Simulation summary

Task: estimate the r2SCAN meta-GGA result for Mn on Al's site in zinc-blende AlP [F-43m].
Answer: d_min(Mn–P), q = +1 2.34 angstrom, displacement of Mn from the lattice site in charge state +1 0.03 angstrom, d_min(Mn–P), q = 0 2.38 angstrom, displacement of Mn from the lattice site in charge state 0 0.02 angstrom, d_min(Mn–P), q = -1 2.41 angstrom and displacement of Mn from the lattice site in charge state -1 0.03 angstrom